DFT results

At the EAM (force field) level, cubic Ni6CoFe (Fm-3m) shows a shear modulus (Hill average) of 75.67 GPa, a Young's modulus (Hill average) of 198.0 GPa, an elastic constant C11 of 222.8 GPa, an elastic constant C12 of 146.7 GPa, an elastic constant C44 of 119.5 GPa and a highest zone-centre vibration of the computed cell of 316.9 cm⁻¹. According to HISS, orthorhombic Fe4CaSr3O12 (Amm2) has a largest spin moment on one atom of 3.743 μB. According to HSE, the rhombohedral LuCa2SbO6(11-20) surface (R-3) (11.4 Å thick film) has a mean distance to the nearest neighbour of 2.046 Å, a distance between the film's outermost nuclei of 10.32 Å and a shortest distance between two atoms of 1.895 Å. At the GGA-PBEsol level, Zr substituting for Y in cubic OsYBa2O6 (Fm-3m) (site fraction 1/4) (remark: not the ground state; doubtful: differences from other cells or methods may come from unequal k-meshes, smearings or other settings) shows a largest spin moment on one atom of 1.091 μB. At the GGA-PBEsol level, Ti substituting for Cr in tetragonal CrN (I4/mmm) (site fraction 1/16) shows a substitution energy of -2.75 eV. At the r²SCAN level, the tetragonal Al2AgTi(110) surface (P4mm) (10.5 Å thick film) shows a work function of 4.10 eV. According to HSE, the (10-10) surface of Y3Pt2AuZn3 (P-62m) (18.9 Å film) (remark: doubtful: it includes the strain energy of another functional's geometry) has a surface energy of 1.51 J/m². According to GGA-PBEsol, a neutral Mg vacancy in MgAu5Ag2 (C2/m) (32-atom cell) has a density of states within about 0.4 eV of the Fermi level of 0.293 states/eV per atom. At the HSE level, the rhombohedral CrAuTe2(11-20) surface (R-3m) (3.9 Å thick film) shows a computed band gap of 0.00 eV. At the PBEsol+SOC level, the tetragonal NiTbSb2(100) surface (P4/nmm) (4.3 Å thick film) shows a net moment of 1.45 μB per atom. According to SevenNet-l3i5 (machine-learned potential), tetragonal Mn5V4Nb (P4/mmm) has a volume of 12.3 Å³ per atom. At the HISS level, a sheet of BiSBr (P21/m) (2 layers) shows an electron affinity of 4.83 eV.